Computed values

| crystal | symmetry | system | theory | remark | result |
|---|---|---|---|---|---|
| ordered MgTe₀.₂₅Se₀.₇₅ | R3m | Al atom occupying a Mg lattice site, Wyckoff site 3a, x = 0, y = 0, z = 0 | HSE06 | further charges may be stable | (+/0) defect level above the top of the valence band 2.39 eV; (+/0) defect level below the bottom of the conduction band 0.06 eV |
| β-gallium sesquioxide | C2/m | Be atom occupying a Ga lattice site next to a Ga vacancy | PBE0 | Be_Ga–v_Ga(0) can rearrange into a lower defect; Be_Ga–v_Ga can rearrange into a lower defect | (0/2−) defect level above the top of the valence band 2.08 eV |
| SrYF₅ | C2/c | Mn atom occupying an Y lattice site | DD-RSH-CAM | - | (4+/2+) defect level above the top of the valence band 2.66 eV; (4+/2+) defect level below the bottom of the conduction band 10.52 eV; (2+/+) defect level above the top of the valence band 3.30 eV; (2+/+) defect level below the bottom of the conduction band 9.88 eV; (+/0) defect level above the top of the valence band 3.71 eV; (+/0) defect level below the bottom of the conduction band 9.47 eV |
| Sr₆SnO₈ | Fm-3m | Mn atom occupying a Sn lattice site | HSE06 | further charges may be stable | (2+/0) defect level above the top of the valence band 0.03 eV; (2+/0) defect level below the bottom of the conduction band 3.93 eV |
| zircon (ZrSiO₄) | - | Al atom occupying a Si lattice site | r²SCAN with HSE06 band edges | further charges may be stable | (0/−) defect level above the top of the valence band 1.03 eV; (0/−) defect level below the bottom of the conduction band 5.42 eV |
| Sc2Mo3O12 | Pbcn | C on O's site, site 8d at 0.17 0.36 0.2 | HSE06 | further charges may be stable | (+/0) defect level above the top of the valence band 3.48 eV; (+/0) defect level below the bottom of the conduction band 1.66 eV; (0/−) defect level above the top of the valence band 3.75 eV; (0/−) defect level below the bottom of the conduction band 1.40 eV; (−/2−) defect level above the top of the valence band 4.34 eV; (−/2−) defect level below the bottom of the conduction band 0.80 eV |
| MgCdSi2P4 | I-4 | Dy on Cd's site | HSE06 | 4f levels left out | (+/0) defect level above the top of the valence band 2.02 eV; (+/0) defect level below the bottom of the conduction band 0.10 eV |
| BeSiAsP | I2₁2₁2₁ | O atom occupying an As lattice site | HSE06 | - | (+/0) defect level above the top of the valence band 1.11 eV; (+/0) defect level below the bottom of the conduction band 0.42 eV; (0/−) defect level above the top of the valence band 1.11 eV; (0/−) defect level below the bottom of the conduction band 0.41 eV |
| CaCuSF | P4/nmm | F vacancy | DD-RSH-CAM | further charges may be stable | (+/0) defect level above the top of the valence band 2.65 eV; (+/0) defect level below the bottom of the conduction band 1.17 eV |
| In2(CN2)3 | R-3c | interstitial In | DD-RSH-CAM | - | (3+/+) defect level above the top of the valence band 2.44 eV; (3+/+) defect level below the bottom of the conduction band 2.25 eV |
| Y₃CuGeSe₇ | P6₃ | Se vacancy, Wyckoff position 6c at (0.09, 0.57, 0.75) | HSE06 | further charges may be stable | (2+/0) defect level above the top of the valence band 0.67 eV; (2+/0) defect level below the bottom of the conduction band 1.39 eV |
| dirubidium tungstate (Rb₂WO₄) | C2/m | Co atom occupying a W lattice site | r²SCAN with HSE06 band edges | - | (+/0) defect level above the top of the valence band 1.31 eV; (+/0) defect level below the bottom of the conduction band 4.86 eV; (0/−) defect level above the top of the valence band 3.26 eV; (0/−) defect level below the bottom of the conduction band 2.92 eV; (−/2−) defect level above the top of the valence band 4.79 eV; (−/2−) defect level below the bottom of the conduction band 1.38 eV |
| BiIn₂Se₄ | P4/nnc | Sb atom occupying a Se lattice site | r²SCAN+rVV10 with HSE06 band edges | - | (3+/2+) defect level above the top of the valence band 0.35 eV; (3+/2+) defect level below the bottom of the conduction band 1.94 eV; (2+/+) defect level above the top of the valence band 0.38 eV; (2+/+) defect level below the bottom of the conduction band 1.91 eV; (0/−) defect level above the top of the valence band 0.77 eV; (0/−) defect level below the bottom of the conduction band 1.52 eV |
| orthorhombic ZnSiN2 | Pna21 | Cr on Zn's site | r²SCAN with HSE06 band edges | further charges may be stable | (2+/+) defect level above the top of the valence band 1.15 eV; (2+/+) defect level below the bottom of the conduction band 3.71 eV; (+/0) defect level above the top of the valence band 2.57 eV; (+/0) defect level below the bottom of the conduction band 2.29 eV; (0/−) defect level above the top of the valence band 3.97 eV; (0/−) defect level below the bottom of the conduction band 0.89 eV |
| InGaN2 | Pmc21 | Ga vacancy | HSE06 | - | (3+/2+) defect level above the top of the valence band 0.21 eV; (3+/2+) defect level below the bottom of the conduction band 1.38 eV; (2+/+) defect level above the top of the valence band 0.64 eV; (2+/+) defect level below the bottom of the conduction band 0.94 eV; (+/0) defect level above the top of the valence band 1.57 eV; (+/0) defect level below the bottom of the conduction band 0.01 eV |
| calcium difluoride (CaF₂) | Fm-3m | Y atom occupying a Ca lattice site next to a F self-interstitial | PBE0 | the host may rearrange around Y_Ca–F_i(-1) | (0/−) defect level above the top of the valence band 9.51 eV |